Calculated properties

Within PBEsol on HSE06 geometries, a Ni dopant on a Si site (Ni_{Si}) in 3C-silicon carbide [F-43m, cubic] (3C polytype, charge 0, spin 1, about Cs symmetry, nucleus: Ni with 4 C at 1.95 to 1.96 Å, part of the defect and with the most spin) (remark: transition-metal guests' couplings missed their lab check; the orbital term is left out, and may be large) is found to have a ⁶¹Ni anisotropic hyperfine interaction constant b (A∥ = a + 2b) of 20.1 MHz.